Computed values

| Crystal | Case | Method | Remark | Result |
|---|---|---|---|---|
| (O2)_i in amorphous In–Ga–Zn–O (In:Ga:Zn = 2:1:1) | at a site next to a void, relaxing in charge state 0 to triplet O2 with one O–In bond of 2.43 Å and the other O not bonded to any metal | HISS | a learned potential made the glass; not checked against measurements, and a related check on crystals missed; one site in one model | transition level (0/-2) below Ec 0.97 eV; acceptor level (0/-1) below Ec 1.34 eV; double acceptor level (-1/-2) below Ec 0.60 eV |
| interstitial H in amorphous In-Ga-Zn-O with an In:Ga:Zn atomic ratio of 2:1:3 | 162-atom model no. 2 | HSE06 hybrid DFT | a learned potential made the glass; not checked against measurements; the RPA puts such levels lower in energy | depth of the (+1/-1) level below the conduction band edge with each charge state at its most stable site and only the hydride counted at -1 -0.98 eV; (+1/-1) charge transition level below the conduction band minimum, between the most stable site of each charge state -0.68 eV |
| single Cl-for-O substitution in amorphous-phase Ga2O3 | O site, first coordination shell in the undefected structure: 3 Ga at 1.81, 1.87, 1.92 Å | HSE06 hybrid DFT | a learned potential made the glass; not checked against measurements; one site in one model | transition level (+1/-1) below Ec 0.04 eV |
| an O vacancy in amorphous In-Ga-Zn oxide (In:Ga:Zn = 1:1:4) | mean over 3 sites with 1 In + 3 Zn around the O site | HSE06 hybrid DFT | a learned potential made the glass; not checked against measurements; the RPA puts such levels lower in energy; some of its traps are shallow in r2SCAN, and may ionise in a larger cell | transition level (+2/0) below Ec 0.33 eV; thermodynamic transition level ε(+2/0) measured downwards from the CBM, after any downhill hop in each charge state 0.12 eV; +2/0 thermodynamic charge-state transition level below the conduction band minimum, one site for both charges 0.33 eV |
| one Cl atom replacing one O atom in amorphous In-Ga-Zn oxide (In:Ga:Zn atomic ratio 1:1:2) | first coordination shell of the O site before defect formation: Zn 1.98 Å, In 2.11 Å, Zn 2.13 Å, In 2.21 Å | HISS | a learned potential made the glass; not checked against measurements; one site in one model | transition level (+1/-1) below Ec -1.32 eV |
| O vacancy in a-InGaZnO4 (quench rate 3 K/ps) | mean across 4 O positions with 1 In/1 Ga/1 Zn coordination | HSE06 hybrid DFT | a learned potential made the glass; not checked against measurements; the RPA puts such levels lower in energy; leaves out sites that trap nothing; some of its traps are shallow in r2SCAN, and may ionise in a larger cell | transition level (+2/0) below Ec 0.16 eV; thermodynamic transition level ε(+2/0) measured downwards from the CBM, after any downhill hop in each charge state -0.25 eV; +2/0 thermodynamic charge-state transition level below the conduction band minimum, one site for both charges 0.37 eV |
| one F atom replacing one O atom in amorphous In-Ga-Zn oxide (In:Ga:Zn atomic ratio 1:2:1) | at an O site originally bonded to Ga at 1.83 Å, Zn at 1.91 Å, Ga at 1.97 Å | DD-PBE0 | a learned potential made the glass; not checked against measurements; one site in one model; may include the glass's own relaxation; the ion has left its site, so it's more like an interstitial near a neutral vacancy | transition level (+1/-1) below Ec 0.00 eV |
| one N atom replacing one O atom in amorphous In-Ga-Zn oxide (In:Ga:Zn atomic ratio 1:4:1) | on a threefold-coordinated O site with Ga (1.87, 2.10 Å) and In (2.18 Å) neighbors in the pristine host | HSE06 (relaxed in HSE06) | a learned potential made the glass; not checked against measurements, and a related check on crystals missed; one site in one model | donor level (+1/0) below Ec 1.56 eV; acceptor level (0/-1) below Ec 0.38 eV; transition level (+1/-1) above Ev 1.93 eV; donor level (+1/0) above Ev 1.34 eV; acceptor level (0/-1) above Ev 2.52 eV |
| one N atom replacing one O atom in amorphous In-Ga-Zn oxide (In:Ga:Zn atomic ratio 4:1:1) | O site, first coordination shell in the undefected structure: 3 In at 2.08, 2.12, 2.13 Å | DD-PBE0 | a learned potential made the glass; not checked against measurements, and a related check on crystals missed; one site in one model | transition level (+1/-1) below Ec 0.41 eV; transition level (+1/-1) above Ev 2.46 eV |
| N on O's site in amorphous Ga-Zn oxide (Ga:Zn = 1:5) | at an O site originally bonded to Ga at 1.80 Å, Zn at 1.89 Å, Zn at 1.98 Å | HISS | a learned potential made the glass; not checked against measurements, and a related check on crystals missed; one site in one model | transition level (+1/-1) below Ec 1.16 eV; transition level (+1/-1) above Ev 2.23 eV |
| missing oxygen atom in amorphous In-Ga-Zn oxide with In, Ga and Zn in the atomic ratio 1:3:6 | 154-atom model no. 1 | HISS | a learned potential made the glass; not checked against measurements | (+2/0) charge transition level below the conduction band minimum, between the most stable site of each charge state 0.32 eV |
| interstitial O in amorphous In-Ga oxide (In:Ga = 2:1) | at a site where it rests at charge 0 as a peroxide ion, with O bonded to In at 2.26 Å, In at 2.35 Å, and O bonded to Ga at 1.93 Å, In at 2.21 Å, In at 2.40 Å | HSE06 hybrid DFT | a learned potential made the glass; not checked against measurements, and a related check on crystals missed; a single hole may be bound too weakly; one site in one model | acceptor level (0/-1) below Ec 1.05 eV; acceptor level (0/-1) above Ev 1.52 eV |
| N on O's site in amorphous In-Ga oxide (In:Ga = 3:1) | mean over 3 sites with 1 In + 2 Ga around the replaced O | HSE06 hybrid DFT | a learned potential made the glass; not checked against measurements, and a related check on crystals missed; a single hole may be bound too weakly | donor level (+1/0) below Ec 0.08 eV; acceptor level (0/-1) below Ec 0.66 eV; donor level (+1/0) above Ev 2.19 eV; acceptor level (0/-1) above Ev 1.61 eV |
| N_O defect in a-Ga-Zn-O (Ga/Zn = 2/1) | O site, first coordination shell in the undefected structure: 3 Ga at 1.87, 1.90, 1.94 Å | r2SCAN meta-GGA | a learned potential made the glass; not checked against measurements, and a related check on crystals missed; the RPA puts such levels lower in energy; one site in one model | transition level (+1/-1) below Ec 1.53 eV |
| interstitial O in amorphous In-Ga-Zn-O with an In:Ga:Zn atomic ratio of 2:3:1 | at a site where it relaxes in charge state 0 to a peroxide ion, with O–In bonds of 2.16 and 2.26 Å on one O and 2.16 and 2.24 Å on the other | HSE06 hybrid DFT | a learned potential made the glass; not checked against measurements, and a related check on crystals missed; a single hole may be bound too weakly; one site in one model | acceptor level (0/-1) below Ec 1.26 eV; double acceptor level (-1/-2) below Ec 1.50 eV; acceptor level (0/-1) above Ev 1.43 eV; double acceptor level (-1/-2) above Ev 1.19 eV |
| V_O defect in amorphous Ga-Zn oxide, Ga/Zn = 1/1 | 162-atom model no. 3 | DD-PBE0 | a learned potential made the glass; not checked against measurements | (+2/0) charge transition level below the conduction band minimum, between the most stable site of each charge state 0.69 eV |